DFT results

r2SCAN+rVV10 run on LiHgIn3Bi4 in P-43m finished: modulus of elasticity in shear = 12 GPa, E = 32 GPa
DFT (r2SCAN) run on GaAlS3 in Cc, No. 9 finished: modulus of elasticity in shear = 27 GPa, E = 64 GPa
r2SCAN+rVV10 run on BN in F-43m, No. 216 finished: modulus of elasticity in shear = 405 GPa, E = 905 GPa; vs measured: shear modulus 405 GPa (cubic (c-BN)), Young's modulus 850 GPa (cubic, ceramic, 298 K)
DFT (r2SCAN) run on CaSc2O4 in Pnma finished: modulus of elasticity in shear = 92 GPa, E = 231 GPa
r2SCAN+rVV10 run on MnS in P6_3/mmc, No. 194 finished: modulus of elasticity in shear = 43 GPa, E = 110 GPa
r2SCAN+U run on BaTmCuFeO5 in P4mm, No. 99 finished: modulus of elasticity in shear = 64 GPa, E = 164 GPa
DFT (r2SCAN) run on Ba3Gd4O9 in R32, No. 155 finished: modulus of elasticity in shear = 44 GPa, E = 117 GPa
r2SCAN+U run on Ba3LaMo3O12 in P-1, No. 2 finished: modulus of elasticity in shear = 52 GPa, E = 136 GPa
DFT (r2SCAN) run on FeSn2 in I4/mcm, No. 140 finished: modulus of elasticity in shear = 61 GPa, E = 147 GPa
DFT-PBEsol run on Y3Fe4Ni2Ge6 in I4/mmm finished: modulus of elasticity in shear = 59 GPa, E = 155 GPa
DFT (r2SCAN) run on AlB2-type TiB2 in P6/mmm, No. 191 finished: modulus of elasticity in shear = 268 GPa, E = 599 GPa; vs measured: shear modulus 241 GPa (ceramic, ultrasonic velocity), Young's modulus 550 GPa (ceramic, sintered)
DFT-PBEsol run on Fe4Be3Si in I4/mcm, No. 140 finished: modulus of elasticity in shear = 114 GPa, E = 285 GPa
DFT (r2SCAN) run on FeGe2As in R3m, No. 160 finished: modulus of elasticity in shear = 25 GPa, E = 66 GPa
DFT (r2SCAN) run on corundum-type V2O3 in R-3c finished: modulus of elasticity in shear = 91 GPa, E = 237 GPa; vs measured: shear modulus 80.18 GPa (α-Al2O3 type (trigonal), single crystal, 273 K, Hill average, ultrasonic pulse)
DFT (r2SCAN) run on CeFe2BeB5 in Imm2, No. 44 finished: modulus of elasticity in shear = 163.3 GPa, E = 381 GPa
DFT (r2SCAN) run on Ba4Zn3Fe2Si3O16 in P1, No. 1 finished: modulus of elasticity in shear = 33 GPa, E = 87 GPa
DFT-PBEsol run on ZnGa2S4 in Fd-3m, No. 227 finished: modulus of elasticity in shear = 38 GPa, E = 100 GPa
DFT (r2SCAN) run on BiFeO4 in I4_1md, No. 109 finished: modulus of elasticity in shear = 72 GPa, E = 188 GPa
DFT (r2SCAN) run on V2SF4 in P4/nmm, No. 129 finished: modulus of elasticity in shear = 16 GPa, E = 40 GPa
DFT (r2SCAN) run on TaReIr in I4_1/amd, No. 141 finished: modulus of elasticity in shear = 133 GPa, E = 351 GPa
DFT (r2SCAN) run on TiMo3B8 in Pm finished: modulus of elasticity in shear = 207 GPa, E = 506 GPa
DFT (r2SCAN) run on MgWB4 in P6/mmm, No. 191 finished: modulus of elasticity in shear = 198 GPa, E = 457 GPa
DFT (r2SCAN) run on HfN in P6_3/mmc, No. 194 finished: modulus of elasticity in shear = 171 GPa, E = 426 GPa; vs measured: HfN (NaCl type, Fm-3m): Young's modulus 464 GPa; HfN (rock salt, Fm-3m): shear modulus 174 GPa
DFT (r2SCAN) run on CuV8O20 in Amm2, No. 38 finished: modulus of elasticity in shear = 30 GPa, E = 79 GPa
r2SCAN+U run on Fe3GaRh2O9 in P6_3/mcm, No. 193 finished: modulus of elasticity in shear = 84 GPa, E = 222 GPa
DFT (r2SCAN) run on MgTi4Mn2 in R-3m finished: modulus of elasticity in shear = 44 GPa, E = 112 GPa
DFT (r2SCAN) run on CoRu3Ga4 in P4/mmm, No. 123 finished: modulus of elasticity in shear = 98 GPa, E = 255 GPa
DFT (r2SCAN) run on LiAl(SeO4)2 in C2, No. 5 finished: modulus of elasticity in shear = 9 GPa, E = 23 GPa
r2SCAN+U run on rutile MoO2 in P42/mnm finished: modulus of elasticity in shear = 100 GPa, E = 263 GPa
DFT (r2SCAN) run on MgMnN2 in Pnma, No. 62 finished: modulus of elasticity in shear = 70 GPa, E = 183 GPa
DFT (r2SCAN) run on BPN2 in Pmn2_1, No. 31 finished: modulus of elasticity in shear = 153 GPa, E = 365 GPa
r2SCAN+U run on CaMoO3 in Cmcm, No. 63 finished: modulus of elasticity in shear = 52 GPa, E = 134 GPa